interstitial F in the subsurface of Sc-terminated ScSi(010), axes c < a < b, the most weakly bound atom of an adsorbed layer of 5.2 F atoms/nm² (3 per cell), with the others left on the surface, most stable site 2.15 to 4.3 Å deep
functional: BEEF-vdW on rescaled rev-vdW-DF2 geometries
remark: the same calculation in rev-vdW-DF2 missed its lab check on pure metals
energy relative to adsorbed F: 1.40 eV